Computed values

Ba2Ta2O7 in Cmcm, Re on Ta's site | r2SCAN, against HSE06's band edges | defect's donor level, below the conduction-band bottom 1.90 eV | defect's acceptor level, above the valence-band top 2.80 eV | defect's deepest level, from the nearer band edge 2.18 eV
SrZnSbF in P4/nmm | r2SCAN | formation energy -1.98 eV per atom
tungsten trioxide in R3c | r2SCAN | bulk modulus 40 GPa; vs measured: WO3 (P21/c): bulk modulus = 27 GPa
CdIn2SiAs4 in I-42m | r2SCAN+rVV10 | magnetic moment 0.00 μB per atom
CoPd15Se32 in P-1 | r2SCAN (remark: the magnetic order is undecided) | largest atomic moment 1.15 μB | magnetisation 0.01 T | lead of parallel spins over the best other order 0.0 meV per magnetic atom
BeZnSi2P4 in I-4 | r2SCAN's harmonic phonons, and in part a learned potential's expansion of a structure that it relaxed and DFT didn't | zero-point shift of the gap, with r2SCAN's phonons -71 meV | shift of the gap at 300 K from the static crystal's, with r2SCAN's phonons -117 meV | change of the gap with temperature near 300 K, with r2SCAN's phonons -0.254 meV/K
Nb16NiRu8B16 in P1, NM calculation | r2SCAN | density 8.58 g/cm³ | cohesive energy 6.83 eV/atom | states at Fermi level 0.496 per eV per atom
ZnSb2 in P43212 | HSE06 | volume 31.5 Å³ per atom
sodium zirconium phosphate in R-3c | HSE06 | calculated least direct gap 6.21 eV
DyNiSi2 in Cmcm | r2SCAN | shear modulus 73 GPa | Young's modulus 186 GPa
luzonite-type InGa3As4 | the study of doping limits (r2SCAN+rVV10, against HSE06's band edges) | n-type doping limit below the conduction-band bottom -0.58 eV | p-type doping limit above the valence-band top -0.70 eV | lower doping limit -0.70 eV
dititanium carbide(100) surface in Fd-3m | RPBE (remark: on (100), next to Ti) | energy of H2's fragments side by side in RPBE -1.72 eV
Mn2FeGa3 in Cmce | r2SCAN | shear modulus 70 GPa | Young's modulus 173 GPa
barytocalcite barium calcium carbonate | r2SCAN | formation energy -2.44 eV per atom
scandium chromite in R-3 | r2SCAN | magnetic moment 0.00 μB per atom
RbCuSe4 in P212121 | HSE06 | calculated least direct gap 1.84 eV | calculated band gap with spin-orbit coupling 1.82 eV
In5P3Te3(010) surface in Pmm2 | RPBE (remark: relaxed again to a volume 9% larger than its try's) | adsorption energy of H by RPBE 0.30 eV
Ba2YPaO6 in Fm-3m | r2SCAN | shear modulus 65 GPa | Young's modulus 167 GPa
6H-strontium manganite in P63/mmc | r2SCAN | magnetic moment 0.00 μB per atom
Mg7Al22O40 in Cm, interstitial Br | the study of a defect (r2SCAN, against HSE06's band edges) | defect's formation energy in mid-gap, under the growth that favours it 7.89 eV | interstitial's formation energy in mid-gap, from its element 6.81 eV
ZrGe11N16 in Pm | r2SCANh | volume 12.6 Å³ per atom
Fe6Ga2B in P4/mmm | r2SCAN | bulk modulus 149 GPa
scheelite-type yttrium orthovanadate in I41/a | a search for hops corrected in HSE06 (with a learned potential, which alone relaxed some or all structures) | migration barrier for interstitial H in all three directions, by HSE06 0.593 eV
zircon-type scandium phosphate, interstitial H | r2SCAN, against HSE06's band edges | defect's donor level, below the conduction-band bottom 1.89 eV | defect's deepest level, from the nearer band edge 1.89 eV | defect's acceptor level, above the valence-band top 4.81 eV | formation energy of interstitial H⁺ at the valence-band top, from H2 gas -1.70 eV
YRu3Si2 in P6/mmm, (20-21) surface | r2SCAN | work function 4.42 eV
Be7ZnSn8Sb16 in I-4 | HSEsol | volume 27.6 Å³ per atom
FeB-type hafnium monoboride(211) surface in Pnma | LDA | surface energy 2.94 J/m²
SrLa2Sc2O7 in I4/mmm | r2SCAN+U ΔSCF, scaled to measurement | estimated energy of Ce³⁺'s lowest 4f-5d absorption 3.57 eV
Sc5SiS4 in I4/m, interstitial H | PBEsol | binding energy of one added H atom -0.47 eV | volume that one added H atom takes up 2.2 Å³ | change of the cell's net moment with one H atom added 0.00 μB
indium phosphide | an optimally tuned hybrid (PBE-based) | tuned share of exact exchange at short range 21.8 % | spread of the Wannier function that it's tuned on 3.82 Å²
A15 V3As(321) surface in Pm-3n | r2SCAN | surface energy 2.43 J/m²
pyrochlore ytterbium titanate | r2SCAN, for its lowest face | surface energy 1.31 J/m² | ionisation energy of the face 5.70 eV